| Crystal | System | Theory | Remark | Anion vertical detachment energy [eV] |
|---|---|---|---|---|
| gaseous SiH2MeCl | name: chloro(methyl)silane | B2GP-PLYP-D3(BJ)//ωB97X-D3(BJ) | not checked against measurements; the ion is at best metastable | 1.68 |